Within r2SCAN+SOC, a free-standing 2D crystal of ordered InTe₀.₅Se₀.₅ (+2.25% biaxial strain in its plane) is found to have a wavenumber of the lowest-lying optical phonon at the Brillouin zone centre (negative if imaginary) of 35.17 cm⁻¹.

Within PET-OMat-S (machine-learned potential), Ce₂FeAlO₆ (space group P4/mmm, #123) is found to have a wavenumber of the lowest-lying optical phonon at the Brillouin zone centre (negative if imaginary) of 53.29 cm⁻¹.